First-principles data

transition-state theory on rev-vdW-DF2//r2SCAN+rVV10 (no better than guessing on published processes) predicts that the initial uptake of dicarbonyl(cyclopentadienyl)(ethyl)ruthenium with no inhibitor on clean C54-type TiSi2(001) in comparison with amorphous SiO2 at a surface OH concentration of 4.1 per nm² (precursor gas at 10 Pa) (remark: this method missed its lab check on sticking probabilities; first steps on ideal surfaces, not a film's selectivity; one patch of a glass that a learned potential made; the slab has a lower form; this approach missed its lab check on selectivity; uptake on SiO2 is rough; uptake on TiSi2(001) may be too high) has a log₁₀ of the uptake selectivity ratio, TiSi2(001) over SiO2, at 150 °C of 6.7, a log₁₀ of the uptake selectivity ratio, TiSi2(001) over SiO2, at 250 °C of 6.4 and a log₁₀ of the uptake selectivity ratio, TiSi2(001) over SiO2, at 350 °C of 6.2.